Simulation summary

According to transition-state theory on ωB97M-V//r2SCAN+rVV10, the reaction [CH3O3S]* + Hf(NMe2)4 → NMe2* + [CH3O3S]Hf(NMe2)3 (Hf(NMe2)4 = tetrakis(dimethylamido)hafnium) at a full inhibitor layer of methanesulfonic acid (bound by MeSO3H + OH* → CH3SO3* + H2O; 3.4 per nm²), less one molecule per cell, on amorphous SiO2 with 4.1 OH per 100 Å² of surface (1.45 nm² surface unit cell, gas-phase pressure of 10 Pa) (remark: not checked against measurements; a higher saddle may lie on the way; an unconfirmed saddle; one patch of a glass that a learned potential made; the slab has a lower form; with estimated vibrations) has a log k (base 10, k in s⁻¹) for the surface reaction from the adsorbed state at 250 °C of 12.4.
According to transition-state theory on optB88-vdW//r2SCAN+rVV10, the reaction Mo(CO)6 → MoC6O6(NH2)* (in which the surface's Si-N bond parts, with what it took from the surface in brackets) at a full inhibitor layer of butyltrihydroxysilane (bound by Si(nBu)(OH)3 + NH2* → SiC4H11O3* + NH3; 3.4 per nm²) on amorphous Si3N4 with 4.3 NH2 and 4.3 NH per nm² (1.16 nm² cell, gas at 10 Pa) (remark: not checked against measurements; from a constrained structure, not a true saddle; its edge-sharing tetrahedra may be unusually reactive; one patch of a glass that a learned potential made; the slab has a lower form; with estimated vibrations) has a log k (base 10, k in s⁻¹) for the surface reaction from the adsorbed state at 250 °C of -30.4.
According to transition-state theory on optB88-vdW//r2SCAN+rVV10, the reaction MoO2Cl2 → MoO2Cl* + Cl* on amorphous HfO2 with 6.7 OH per 100 Å² of surface (1.19 nm² surface unit cell, gas-phase pressure of 10 Pa) (remark: r2SCAN+rVV10 missed its lab check on sticking probabilities; a higher saddle may lie on the way; one patch of a glass that a learned potential made; other bonds change too; the saddle may be that of another motion) has a log k (base 10, k in s⁻¹) for the surface reaction from the adsorbed state at 250 °C of 11.8.
According to transition-state theory on optB88-vdW//r2SCAN+rVV10, the reaction [C2H3O2]* + HfI4 → I* + [C2H3O2]HfI3* at a full inhibitor layer of acetic acid (bound by AcOH → C2H3O2* + ½ H2; 7.6 per nm²) on bare Ru(0001) (1.57 nm² cell, gas at 10 Pa) (remark: not checked against measurements; with estimated vibrations) has a log k (base 10, k in s⁻¹) for the surface reaction from the adsorbed state at 250 °C of -5.7.
At the transition-state theory on rev-vdW-DF2//r2SCAN+rVV10 level, the reaction Hf(NMe2)4 → C8H23HfN4* + H* (by C-H scission; Hf(NMe2)4 = tetrakis(dimethylamido)hafnium) at a full inhibitor layer of butylphosphonic acid (bound by BuPO3H2 → PC4H10O3* + ½ H2; 5.4 per nm²) on bare W(110) surface (1.48 nm² surface unit cell, gas-phase pressure of 10 Pa) (remark: not checked against measurements; a structure isn't fully relaxed; from a constrained structure, not a true saddle; with estimated vibrations) shows a log k (base 10, k in s⁻¹) for the surface reaction from the adsorbed state at 250 °C of -75.7.
According to transition-state theory on rev-vdW-DF2//r2SCAN+rVV10, the reaction MoCl5 → MoCl4* + Cl* at a full inhibitor layer of HCOOH (bound by HCOOH + OH* → CHO2* + H2O; 4.5 per nm²), less one molecule per cell, on amorphous Al2O3 with 7.2 OH per nm² (1.11 nm² cell, gas at 10 Pa) (remark: not checked against measurements; from a constrained structure, not a true saddle; one patch of a glass that a learned potential made; the slab has a lower form; with estimated vibrations) has a log k (base 10, k in s⁻¹) for the surface reaction from the adsorbed state at 400 °C of -3.9.